| formula | symmetry | system | theory | remark | result |
|---|---|---|---|---|---|
| tungsten molybdenum nitride (WMoN2) | P3m1 | -0.75% (0001) biaxial strain | DFT-PBEsol | - | DOS within ~0.4 eV of E_F 0.402 states/eV per atom |
| titanium molybdenum carbide (TiMo2C3) | P-6m2 | +4.5% (0001) biaxial strain | DFT-PBEsol | - | DOS within ~0.4 eV of E_F 0.476 states/eV per atom |
| L10 iron palladium | P4/mmm | spin polarisation off | WC | - | DOS within ~0.4 eV of E_F 2.165 states/eV per atom |
| tungsten molybdenum nitride (W4Mo3N7) | P-6m2 | +2.4% (11-20) biaxial strain | DFT-PBE | - | DOS within ~0.4 eV of E_F 0.582 states/eV per atom |
| TaSSe | P-3m1 | P-3m1 ordering, 25% unlike pairs | DFT-r2SCAN | doubtful | DOS within ~0.4 eV of E_F 0.612 states/eV per atom |
| hafnium zirconium selenide (HfZr3Se8) | P4/mmm | 5 GPa | DFT-PBE | doubtful | DOS within ~0.4 eV of E_F 0.425 states/eV per atom |
| AuCu5Sn4Bi2 intermetallic | Cm | -0.75% (001) biaxial strain | DFT-r2SCAN | - | DOS within ~0.4 eV of E_F 0.362 states/eV per atom; average in-plane normal stress (+ tensile, − compressive) -1.183 GPa |
| Ta2Pt2SSe7 | Pm | +2.25% (001) biaxial strain | DFT (LDA) | - | DOS within ~0.4 eV of E_F 0.372 states/eV per atom |
| tungsten molybdenum carbide (WMo6C7) | Cm | +1% (100) biaxial strain | revPBE | - | DOS within ~0.4 eV of E_F 0.227 states/eV per atom |
| Re2S3Te | Pmn2_1 | - | DFT (LDA) | - | DOS within ~0.4 eV of E_F 0.786 states/eV per atom |
| lithium tungsten oxide (LiW2O4) | Fd-3m | 3 GPa | DFT-PBEsol | - | DOS within ~0.4 eV of E_F 0.384 states/eV per atom |
| Cu2SSe | P3m1 | at 15 GPa | DFT-PBE | - | DOS within ~0.4 eV of E_F 0.297 states/eV per atom |
| Ta6CAsN4 | Pm | under uniaxial strain of +3% in the [100] direction, other dimensions fixed | DFT-PBE | - | DOS within ~0.4 eV of E_F 0.218 states/eV per atom; strain energy 12.68 meV per atom; applied uniaxial stress (σ > 0 for tension) 10.23 GPa |
| In3AlB2N6 | Amm2 | - | DFT-r2SCAN | doubtful | DOS within ~0.4 eV of E_F 0.376 states/eV per atom |
| Si2CGe | P3m1 | - | GFN1-xTB (tight binding) | - | DOS within ~0.4 eV of E_F 0.192 states/eV per atom |
| CuFe2Co2Ni7 | P-4m2 | - | vdW-DF-cx | - | DOS within ~0.4 eV of E_F 1.004 states/eV per atom; spin polarization near the Fermi level -54.57 %; largest local magnetic moment (spin contribution) 2.625 μB |